## GaPd$_5$Zr [P4/mmm], +1% uniaxial strain along [001]
HISS results
average volume per atom: 16.0 Å³/atom

## CuK$_2$Rb$_3$AsP [R$\bar{3}$m], R-3m order with 100% unlike pairs
PET-MAD-S 1.6 (machine-learned potential) results
bulk modulus: 20 GPa

## Pt$_6$CoMn [P4mm]
MACE-MPA-0 (machine-learned potential) results
enthalpy of formation: -0.21 eV/atom

## HgCsN$_3$O$_6$ [R3], -4.5% biaxial strain in the (0001) plane
PBEsol results
remark: doubtful
hole effective mass m$_h$* harmonically averaged over directions: 1.229 mₑ

## HfBi$_2$SrO$_6$ [R3]
r²SCAN results
m$_e$*: 1.04 mₑ

## AgZnCdTlS4 [Ama2]
PBEsol results
remark: doubtful: the gap is so narrow that the bands may be inverted
m$_e$*: 0.05 mₑ

## Pt$_3$MnLa$_2$As$_4$ [P$\bar{4}$m2], spins alternating (110) planes
r²SCAN results
mean density of states in a window of roughly ±0.4 eV centred on E$_F$: 0.337 states/eV per atom
maximum site-projected spin moment: 3.950 μB
total energy relative to the ferromagnetically initialized calculation: 10.15 meV per Mn atom

## CuSiO$_3$ [Pmma], -2.4% biaxial strain in the (001) plane, other dimensions held
rev-vdW-DF2 results
remark: not the ground state; doubtful: the gap is so narrow that the bands may be inverted
m$_e$*: 1.97 mₑ

## Nb$_9$AsO$_{25}$ [P4/n], -3% uniaxial strain along [110]
r²SCAN results
remark: doubtful
m$_e$*: 1.01 mₑ

## fcc Pt
r²SCAN results
mean density of states in a window of roughly ±0.2 eV centred on E$_F$: 1.759 states/eV per atom
avg. Fermi velocity v$_F$: 4.299 10⁵ m/s
Hill-averaged shear modulus G$_H$: 54.69 GPa
modulus of elasticity (Hill average): 153.8 GPa
elastic constant C$_{11}$: 333.4 GPa
elastic constant C$_{12}$: 244.4 GPa
experimental value: shear modulus = 61 GPa (fcc), Young's modulus = 173 GPa (293 K, 99.9% Pt), C11 = 347 GPa (cubic, single crystal, 298 K), C12 = 251 GPa (fcc)

## VMo$_3$S$_8$ [P6$_3$/mmc]
rVV10 results
mean density of states in a window of roughly ±0.4 eV centred on E$_F$: 0.384 states/eV per atom
Hill-averaged shear modulus G$_H$: 32.70 GPa
modulus of elasticity (Hill average): 82.36 GPa
maximum phonon frequency at Γ (simulation cell): 422.2 cm-1
energy relative to the ordered Pmm2 structure: 1.775 meV/atom
Poisson's ratio (Voigt–Reuss–Hill average): 0.259

## LaAuO2 [Pnnm]
MACE-MPA-0 (machine-learned potential) results
Hill-averaged shear modulus G$_H$: 28.32 GPa
modulus of elasticity (Hill average): 75.14 GPa
Poisson's ratio (Voigt–Reuss–Hill average): 0.327
polycrystalline longitudinal elastic wave velocity v$_l$: 3.544 km/s
aggregate shear-wave velocity V$_S$: 1.799 km/s
elastic-constant Debye temperature T$_D$: 231.4 K